DFT results

[MS1] CsH6AsC2Se2 (#15), neutral Cs-site vacancy, 48-site supercell, all Δμ = 0 relative to the elemental phases (remark: doubtful: it includes the strain energy of another functional's geometry): ΔEf = 4.0 eV
[GGA-PBEsol] Ga4InNAs4 (#8), neutral antisite In on the Ga sublattice (site 1 of 4), 30-site supercell, all Δμ = 0 relative to the elemental phases: ΔEf = 0.6 eV
[PBEsol+DMFT] Co-Cu-Al compound Co2Cu2Al (#166), (10-11) facet, 4.4 Å thick film: calculated bandgap = 0.0 eV
[WC] CsBC2F8 (#11): calculated largest spacing between adjacent energy levels near the Fermi level = 6.980 eV, calculated electronic gap between occupied and empty levels = 6.980 eV
[HSE06] Gd2Te3 (gadolinium telluride) (#62), (100) facet, 17.9 Å thick film (remark: doubtful: it includes the strain energy of another functional's geometry): surface formation energy = 0.4 J/m^2
[AM05] Sr4Al2Ge2AsP (Pm) (remark: doubtful: it includes the strain energy of another functional's geometry): E_form = -0.7 eV/atom
[GGA-PBEsol] U-Pt compound UPt (#166): unit-cell parameter a = 2.855 Å, c = 15.21 Å, ρ = 20.10 g/cc, mean nearest-neighbour distance = 2.855 Å, shortest interatomic distance = 2.855 Å
[PET-OMAD-S (machine-learned potential)] Ca3AgIn2 (P4/mmm): E_form = -0.4 eV/atom
[HSE06] FrTlCl3 (francium thallium chloride), (110)-oriented slab, around 8 Å in thickness: calculated bandgap = 2.8 eV
[r²SCAN] La-Pd-Pb compound La2Pd2Pb (#127), substitutional Sn on the Pb site, site fraction 1/6: density of states within about 0.4 eV of the Fermi energy = 0.554 states/eV per atom
[HISS] Au-Ag-Sn compound Au4AgSn (#12), (100) facet, 9.6 Å thick film (remark: doubtful): density of states within about 0.2 eV of the Fermi energy = 0.230 states/eV per atom
[GGA-PBEsol] Ga3AlNP3 (P3m1), neutral Al-on-Ga antisite (next to 3 N and 1 P), 32-atom cell, from the pure elements: ΔEf = -1.1 eV